Simulation summary

Q: What does PBEsol give for a neutral Ti vacancy in Ti2AlN (P63/mmc) (32-atom cell, from the pure elements)?
A: The energy of formation is 3.86 eV.

Task: estimate the PBEsol result for a neutral vacancy on the Nb sublattice in NbO<sub>4</sub>V (P-42<sub>1</sub>m, no. 113) (24-atom cell, from the pure elements).
Answer: energy of formation 4.94 eV

Q: What does PET-MAD-S 1.6 (machine-learned potential) give for a neutral vacancy on the Te sublattice in MoSe<sub>2</sub>Te<sub>2</sub>Ti (P-6m2, no. 187) (24-atom cell, from the pure elements) (remark: doubtful: it includes the strain energy of another functional's geometry)?
A: The energy of formation is 1.53 eV.

Q: What does SevenNet-l3i5 (machine-learned potential) give for a neutral Cu vacancy (site 1 of 2) in 4H-copper (36-atom cell, from the pure elements)?
A: The energy of formation is 1.02 eV.